Task: estimate the r2SCAN+D4 result for InGa$_4$P$_3$As$_2$ (Imm2).
Answer: enthalpy of formation -0.5 eV atom⁻¹

Task: estimate the LDA result for magnesium cadmium telluride (MgCd$_4$Te$_5$) (I$\bar{4}$m2).
Answer: enthalpy of formation -0.5 eV atom⁻¹

Task: estimate the PBEsol result for Li$_3$PTe$_4$ (I$\bar{4}$3m).
Answer: enthalpy of formation -0.4 eV atom⁻¹

Task: estimate the SCAN+rVV10 result for MoWS$_2$Se$_2$ (Cm) (remark: doubtful: it includes the strain energy of another functional's geometry).
Answer: enthalpy of formation -0.8 eV atom⁻¹

Task: estimate the r2SCAN-L result for cesium scandium oxide (CsScO$_2$) (P4/nmm).
Answer: enthalpy of formation -2.8 eV atom⁻¹

Task: estimate the LDA result for Au2Sb (P63/mmc).
Answer: enthalpy of formation 0.0 eV atom⁻¹

Task: estimate the r2SCAN result for In$_5$AlP$_5$As (P3m1).
Answer: enthalpy of formation -0.4 eV atom⁻¹

Task: estimate the LAK result for Cu3Au-type Pt$_3$Pb.
Answer: enthalpy of formation -0.1 eV atom⁻¹